Calculated properties

DFT (r2SCAN) predicts that orthorhombic Sc<sub>3</sub>MgPt<sub>2</sub> (Pmc2<sub>1</sub>, No. 26) has an Im ε<sub>inter</sub> at ħω = 3 eV of 8.7 and an Im ε<sub>inter</sub> at ħω = 5 eV of 10.
DFT (r2SCAN) gives cubic Ti<sub>2</sub>MnRh (Fm-3m, No. 225) an unscreened free-electron (Drude) plasma energy of 3.26 eV, a lowest plasmon energy ħω_pl of 10.21 eV, a solar energy absorption of an opaque layer of 40 %, a visible light transmittance of a 10 nm film of 9 % and an average interband ε₂ between 800 and 2500 nm of 31.
DFT (r2SCAN) predicts that cubic Y<sub>3</sub>Ni<sub>6</sub>Ge<sub>2</sub> (Im-3m, No. 229) has a CIE L* of 84, an a* of -2, a CIELAB b* of 16 and a C* (CIELAB color) of 16.
DFT (r2SCAN) gives monoclinic Hf<sub>2</sub>V<sub>3</sub>P<sub>2</sub> (C2/m, No. 12) an elastic constant C<sub>46</sub> of 4.1 GPa.
DFT (r2SCAN) predicts that NbMoIrPt (Pmmm) has a Drude plasma energy ħΩ_p of 6.45 eV, a √⟨v_F²⟩ of 7.25 ×10⁵ m/s, a ρλ of 9.03 ×10⁻¹⁶ Ω m², a minimum unscreened plasma frequency of 6.40 eV, a highest plasma frequency ω<sub>p</sub> in any direction of 6.48 eV and a product of resistivity and electron mean free path along the most favourable axis of 8.86 ×10⁻¹⁶ Ω m².
DFT (r2SCAN) gives orthorhombic Y<sub>2</sub>Rh<sub>4</sub>Ga<sub>3</sub> (Cmce, No. 64) a formation enthalpy of -0.91 eV per atom.
r2SCAN+rVV10 predicts that triclinic C<sub>16</sub>H<sub>9</sub>BCl<sub>4</sub>F<sub>2</sub>N<sub>2</sub>O (P-1, No. 2) has a Bader partial charge averaged over C sites of 0.21 e, a Bader partial charge averaged over H sites of 0.08 e, a Bader partial charge averaged over B sites of 2.43 e, a Bader partial charge averaged over O sites of -1.15 e, a Bader partial charge averaged over N sites of -1.50 e and a Bader partial charge averaged over Cl sites of -0.18 e.
DFT (r2SCAN) predicts that orthorhombic KPrF<sub>4</sub> (Pnma, No. 62) has a K/G of 2.11, a compressional wave velocity of 4.74 km s⁻¹, a sound velocity v<sub>T</sub> (shear mode) of 2.55 km s⁻¹, a mean sound velocity v<sub>m</sub> of 2.85 km s⁻¹, a Debye temperature θ<sub>D</sub> of 341 K and a theoretical minimum κ<sub>L</sub> of 0.89 W/m-K.
DFT (r2SCAN) predicts that cubic Ni<sub>4</sub>InSe<sub>8</sub> (F-43m, No. 216) has a Se 4p-band center vs. E<sub>F</sub> (occupied states) of -3.55 eV.
DFT (r2SCAN) predicts that tetragonal CuSnAs<sub>2</sub> (I-42d, No. 122) has an unscreened free-electron (Drude) plasma energy of 4.20 eV, a lowest principal unscreened plasma frequency of 4.14 eV, a lowest plasmon energy ħω_pl of 15.48 eV, a solar energy absorption of an opaque layer of 54 %, a visible light transmittance of a 10 nm film of 51 % and a width of the hyperbolic region of 0.00 eV.
DFT (r2SCAN) predicts that orthorhombic YInO<sub>3</sub> has a Bader partial charge averaged over Y sites of 2.24 e, a Bader partial charge averaged over In sites of 1.94 e and a Bader partial charge averaged over O sites of -1.39 e.
DFT (r2SCAN) gives trigonal Zr<sub>2</sub>Cu<sub>3</sub>AuAl<sub>2</sub> (P3m1, No. 156) an Im ε<sub>inter</sub> at ħω = 0.5 eV of 24, an Im ε<sub>inter</sub> at ħω = 0.75 eV of 24, an Im ε<sub>inter</sub> at ħω = 1 eV of 17, an Im ε<sub>inter</sub> at ħω = 1.25 eV of 19, an Im ε<sub>inter</sub> at ħω = 1.5 eV of 21 and an Im ε<sub>inter</sub> at ħω = 2 eV of 22.
DFT (r2SCAN) gives CaLaAu10 (Pmmm) a CIE L* of 79, an a* of 9, a CIELAB b* of 8 and a C* (CIELAB color) of 12.
DFT (r2SCAN) predicts that monoclinic Ni<sub>4</sub>Zn<sub>3</sub>Ga<sub>2</sub> (C2/m, No. 12) has an unscreened free-electron (Drude) plasma energy of 6.06 eV, a lowest principal unscreened plasma frequency of 4.81 eV, a lowest plasmon energy ħω_pl of 15.31 eV, a quasi-static Q<sub>LSPR</sub> (−ε<sub>1</sub>/ε<sub>2</sub>) at 633 nm of 0.33, a solar energy absorption of an opaque layer of 39 % and a visible light transmittance of a 10 nm film of 37 %.
DFT (r2SCAN) gives tetragonal Mg<sub>3</sub>MnPd<sub>4</sub> (P4/mmm, No. 123) a formation enthalpy of -0.66 eV per atom.
DFT (r2SCAN) predicts that tetragonal CuMg<sub>2</sub>AlSe<sub>4</sub> (I-42m, No. 121) has an abs(C<sub>Q</sub>) for Mg of 1.74 MHz, a highest Mg NQR frequency of 0.523 MHz, an aluminum electric field gradient (V<sub>zz</sub>) of 0.22 ×10²¹ V/m², an EFG asymmetry parameter η at the Al site of 0.00, an abs(C<sub>Q</sub>) for Al of 0.762 MHz and a highest Al NQR frequency of 0.229 MHz.
DFT (r2SCAN) predicts that rhombohedral Cu<sub>4</sub>Zn<sub>3</sub>Ga<sub>2</sub> (R-3m, No. 166) has a width of the hyperbolic region of 0.00 eV and an average interband ε₂ between 800 and 2500 nm of 29.
r2SCAN shifted to the HSE06 gap predicts that monoclinic BaP<sub>2</sub>O<sub>6</sub> (P2<sub>1</sub>/c, No. 14) has a static index of refraction (electronic only) of 1.63, a high-frequency relative permittivity of 2.65, a RI at 589 nm of 1.64, a long-wavelength refractive-index anisotropy of 0.013, a Δn(589 nm) of 0.013 and a reciprocal dispersive power of 80. When BaP2O6 (amorphous) is measured, the refractive index is 1.585 (at 589.3 nm, melt-quenched glass, nominal batch composition).
DFT (r2SCAN) gives rhombohedral LaNi<sub>2</sub>Zn (R-3m, No. 166) a real part of the dielectric function at 633 nm of -2.1 and an Im(ε) at 633 nm of 20.
r2SCAN+U gives monoclinic BaFe(PO<sub>4</sub>)<sub>2</sub> (C2/m, No. 12) a barium 5p occupation number per atom of 6.0, a Ba 5p-band center vs. E<sub>F</sub> (occupied states) of -10.25 eV, an iron 3d occupation number per atom of 5.6, a Fe 3d-band center vs. E<sub>F</sub> (occupied states) of -5.84 eV, a phosphorus 3p occupation number per atom of 1.0 and a P 3p-band center vs. E<sub>F</sub> (occupied states) of -4.87 eV.
DFT (r2SCAN) gives orthorhombic Mo<sub>5</sub>NiRh<sub>6</sub> (Immm, No. 71) a Drude plasma energy ħΩ_p of 3.85 eV, a √⟨v_F²⟩ of 3.49 ×10⁵ m/s, a ρλ of 13.1 ×10⁻¹⁶ Ω m², a minimum unscreened plasma frequency of 3.07 eV, a highest plasma frequency ω<sub>p</sub> in any direction of 4.56 eV and a product of resistivity and electron mean free path along the most favourable axis of 9.19 ×10⁻¹⁶ Ω m².
r2SCAN+U+rVV10 predicts that monoclinic NaTlMnCl<sub>5</sub> (C2/c, No. 15) has a sodium electric field gradient (V<sub>zz</sub>) of -1.55 ×10²¹ V/m², an EFG asymmetry parameter η at the Na site of 0.59, an abs(C<sub>Q</sub>) for Na of 3.90 MHz, a highest Na NQR frequency of 2.06 MHz, a thallium electric field gradient (V<sub>zz</sub>) of -14.9 ×10²¹ V/m² and an EFG asymmetry parameter η at the Tl site of 0.31.
r2SCAN+U shifted to the HSE06 gap gives monoclinic MnFe<sub>3</sub>(PO<sub>4</sub>)<sub>4</sub> (Pm, No. 6) a real part of the refractive index at 589 nm with the electric field 21° off the a axis of 1.87, a n<sub>b</sub>(589 nm) of 1.90 and a refractive index at 589 nm at 22° to the c axis of 1.96.
DFT (r2SCAN) gives MgZrAu (P63/mmc) a Fermi-level DOS including spin-orbit effects of 0.50 per eV per atom.